Simulation summary

## Zn$_2$MgTe$_3$ (space group C222$_1$, #20), (110) slab, slab thickness = 17.7 Å
DFT (r2SCAN) results
surface energy: 0.46 J/m2

## BaNi3Ge2 (space group P63/mmc)
HSEsol results
density of states within about 0.4 eV of the Fermi level: 0.454 states/eV per atom

## BiSrLi (space group P4/nmm, #129)
DFT (PBEsol) results
elastic constant C13: 21.39 GPa
elastic constant C33: 42.68 GPa
elastic constant C44: 23.16 GPa
Poisson's ratio (Hill average): 0.216
longitudinal speed of sound in a polycrystal: 3.241 km/s
transverse speed of sound in a polycrystal: 1.952 km/s

## Cu$_2$BaP$_2$ (space group I4/mmm, #139), (100) slab, slab thickness = 7.9 Å
hybrid DFT (HSE06) results
remark: doubtful: it includes the strain energy of another functional's geometry
surface energy: 0.63 J/m2

## GaRhHfMg (space group F$\bar{4}$3m, #216), neutral Hf vacancy, 32-atom host supercell, chemical potentials taken from the elemental phases
hybrid DFT (HSE06) results
remark: doubtful: it includes the strain energy of another functional's geometry
defect formation energy: 1.06 eV

## rock-salt SnSe (space group Fm-3m), Hf substituting for Sn, 3.7% Hf
DFT (r2SCAN) results
remark: doubtful
net spin moment of the cell: 0.041 μB

## Hf2ZrRu3Ge2Si (space group Amm2)
DFT-LDA results
remark: doubtful: it includes the strain energy of another functional's geometry
energy of formation: -0.89 eV/atom

## AuIr$_3$Ca$_2$Ge$_4$ (space group P$\bar{4}$m2, #115), neutral Xe interstitial defect, 30-atom supercell
HSEsol results
density of states within about 0.4 eV of the Fermi level: 0.334 states/eV per atom

## Bi$_2$SrS$_4$ (space group Cmcm, #63), As on the S site (next to 4 Bi), 1/16 substitution
DFT (r2SCAN) results
remark: doubtful: differences from other cells or methods may come from unequal k-meshes, smearings or other settings
largest spin moment on one atom: 0.579 μB

## Y5IrZn4 (space group P4/mmm)
DFT (r2SCAN) results
lattice constant a: 3.529 Å
lattice constant c: 17.72 Å
density: 6.760 g/cm³
mean distance to the nearest neighbour: 3.038 Å
shortest distance between two atoms: 2.975 Å

## InCuSc (space group P$\bar{6}$2m, #189), (10$\bar{1}$0) slab, slab thickness = 19.0 Å
HISS results
calculated band gap: 0.00 eV

## MgZn5S5Se (space group Pm), neutral S vacancy (site 2 of 5), 24-atom cell, from the pure elements
r²SCAN+D4 results
defect formation energy: 4.35 eV

## AlNi$_4$Hf$_2$Mg (space group P$\bar{3}$m1, #164), (10$\bar{1}$0) slab, slab thickness = 10.7 Å
N12 results
density of states within about 0.2 eV of the Fermi level: 0.627 states/eV per atom

## Zr$_7$HfN$_8$O$_4$ (space group Imm2, #44)
hybrid DFT (HSE06) results
volume: 17.6 Å³/atom

## HgSn$_2$S$_3$ (space group I4/mmm, #139), (100) slab, slab thickness = 7.9 Å
hybrid DFT (HSE06) results
calculated smallest direct gap: 1.926 eV

## Mo$_2$TaN$_3$ (space group P$\bar{3}$1m, #162), neutral Mo vacancy (site 1 of 3), 36-atom host supercell, chemical potentials taken from the elemental phases
MACE-MPA-0 (machine-learned potential) results
defect formation energy: 0.75 eV

## Mo$_2$FeCsO$_8$ (space group P$\bar{3}$, #147), neutral Mo vacancy, 36-atom supercell
DFT (r2SCAN) results
remark: not the ground state
mean outward shift of the defect site's first shell of neighbours: -0.468 Å
largest shift of a host atom: 1.875 Å

## Pt$_3$CoFe$_4$ (space group I4/mmm, #139), (100) slab, slab thickness = 5.6 Å
HISS results
remark: doubtful: the cells may be in different spin or electronic states, so their differences needn't come from the stated change
net moment: 2.12 μB/atom

## Al$_3$Ti$_3$Si$_2$C$_4$ (space group P$\bar{3}$m1, #164), neutral Al on the Ti site (6-fold site), 48-atom supercell
DFT (r2SCAN) results
remark: doubtful: the cells may differ in a second way, such as a distortion that only some of them made, so their differences needn't come from the stated change
density of states within about 0.4 eV of the Fermi level: 0.219 states/eV per atom

## Ir2Sn3 (space group C2/c), (010) surface, 6.0 Å film
hybrid DFT (HSE06) results
work function: 4.48 eV

## LiCu3AgZn4 (space group Imm2)
DFT (PBEsol) results
volume: 13.0 Å³/atom

## Pb$_3$Ba$_5$O$_8$ (space group I4mm, #107)
DFT (r2SCAN) results
calculated band gap: 2.25 eV

## CaMg2Cu2 (space group I4/mmm)
DFT (r2SCAN) results
energy of formation: -0.06 eV/atom

## TiHf$_5$CN$_5$ (space group Pm, #6), neutral N vacancy (site 1 of 5), 24-atom host supercell, chemical potentials taken from the elemental phases
DFT (r2SCAN) results
remark: doubtful
defect formation energy: 3.39 eV